## InGaZnO4 (amorphous, quench rate = 3 K/ps), O atom (neighbours Ga at 1.94 Å (which has 5 O), In at 2.16 Å (5 O), In at 2.16 Å (6 O), Ga at 2.31 Å (5 O)), undefected host, quenched structure no. 1, broadening width 1 eV, energies corrected to reproduce the experimental peak in ZnO
r2SCAN with a full core hole results
remark: such values missed their lab check; a learned potential made the glass
O K-edge XANES onset energy at σ = 0.25 Mb: 531.87 eV
normalized first moment of the O K-edge XAS spectrum over 528–548 eV: 538.68 eV
position of the 1st of 3 absorption peaks at the O K edge: 534.4 eV
absorption peak position E_peak at the O K edge (peak 2 of 3): 539.1 eV
O K-edge XANES peak position (peak 3 of 3): 546.1 eV